Computed values

Compound, Symmetry, System, Method, Remark, net spin moment [μB/atom]
Co3Al2Si, P4/mmm, spins ferromagnetic, LDA, -, 0.13
tetragonal Cr5Rh, "P4/mmm, No. 123", -, rMS-RPBEl, doubtful, 0.50
trigonal V3Si5C8, "P3m1, No. 156", -, PBEsol, -, 0.06
tetragonal Cr8Co, "I4/mmm, No. 139", +4.5% biaxial strain in the (001) plane, PBEsol, -, 0.29
rhombohedral CoRhBr6, "R-3, No. 148", -, HSE06, -, 0.50
tetragonal NbW3Co8, "P-4m2, No. 115", -, HSE12, -, 1.60
β-manganese(II) pyrovanadate, -, -1.6% biaxial strain in the (001) plane, PBEsol, doubtful: it relaxed to a cell whose proportions differ from the given one's by over 8%, 0.91
rhombohedral MoSbF6, "R-3, No. 148", -, MGGAC, -, 0.38
orthorhombic Ca2VO4, "Pbam, No. 55", spins ferromagnetic, r²SCAN+rVV10, -, 0.14
trigonal Mn3Hg3S4Te2, "P3m1, No. 156", on the lattice of Zn3Hg3S4Te2, PBEsol, -, 1.22
cubic CoPt7, "Fm-3m, No. 225", -, TM, -, 0.45
Mn2Al3Ga3, C222, -, r2SCAN, -, 0.50